First-principles data

crystal, symmetry, system, theory, result
aluminum nitride, P63mc, "ordered alloy with Y substituting for 1 of 8 Al atoms, WZ structure, P3m1 Al7YN8 cell, charge state q = 0, tension ∥ [0001], other σij = 0", DFT (r2SCAN), relative change in volume ΔV/V0 under 13.8% tensile strain 9.0 %; relative change in volume ΔV/V0 under 15% tensile strain 10.3 %
silicon, Fd-3m, "ordered alloy with Be substituting for 1 of 16 Si atoms, cell formula Si15Be, SG F-43m, charge 0, tensile axis [111], other σij = 0", DFT (r2SCAN), relative change in volume ΔV/V0 under 1% tensile strain 0.5 %; relative change in volume ΔV/V0 under 2.5% tensile strain 1.2 %; relative change in volume ΔV/V0 under 5% tensile strain 2.3 %; relative change in volume ΔV/V0 under 7.5% tensile strain 3.7 %; relative change in volume ΔV/V0 under 10% tensile strain 5.3 %; relative change in volume ΔV/V0 under 12.5% tensile strain 7.1 %